First-principles data

According to r2SCAN+rVV10, AlLi$_2$NaF$_6$ in R$\bar{3}$ has a static ε$_r$ of 6.7.